Computed values

(11-20) KYS2 surface (No. 166), thickness t = 8.1 Å by PBE → ionization potential 4.71 eV
NbRu2Ti (No. 225) by PBEsol → volume 14.8 Å^3/atom
(010) Ag2Cu3Al5 surface (No. 12), thickness t = 6.2 Å by revPBE+D3(BJ) → work function Φ 4.44 eV
EuPtAlGa2 (No. 5) by MACE-MPA-0 (machine-learned potential) → volume 20.2 Å^3/atom
AgAlAs2P2 (No. 5) by r2SCAN → lattice parameter along the a axis 10.29 Å, b lattice parameter 4.364 Å, c lattice constant 7.291 Å
In2GaAl2As5 (No. 8), Si_{As} defect (next to 1 Al and 3 In), on 1 of 15 sublattice sites by MACE-MPA-0+D3(BJ) (machine-learned potential) → substitution energy 1.31 eV
(001) GeO2 surface (No. 141), thickness t = 6.8 Å by PBE → surface energy γ 1.75 J m⁻²
Sn4GeSi7 (No. 6), V_{Si}^0 defect (site 5 of 7), 24-atom simulation cell by PBEsol → average outward breathing displacement of the defect's nearest neighbours -0.375 Å, largest displacement of a host atom 0.524 Å
ScVSe2Te2 (No. 187), P_{Se} defect, on 1 of 8 sublattice sites by PBE+D3(BJ) → average DOS within approximately ±0.4 eV of the Fermi level 0.619 states/eV per atom, degree of spin polarisation around EF -2.50 %, net spin magnetic moment per cell 2.5 μ_B, maximum local spin moment 0.739 μ_B
Pt3PdSi4 (No. 6), V_{Si}^0 defect (site 1 of 4), relative to the pure elements, supercell of 32 atoms by SevenNet-0 (machine-learned potential) → defect formation energy 0.58 eV
NbSSe (No. 164), atomically thin sheet, number of layers: 1 by PBE+D3(BJ) (remark: doubtful) → work function Φ 5.84 eV
TiRuO4 (No. 113), V_{Ti}^0 defect, 24-atom simulation cell by r2SCAN → average DOS within approximately ±0.4 eV of the Fermi level 0.578 states/eV per atom